Ca₃Pd₁₃ in Im3̄m; r2SCAN; net magnetization 0.0 Bohr magnetons per atom
Rb3PS4 in Pnma; r2SCAN+rVV10; net magnetization 0.0 Bohr magnetons per atom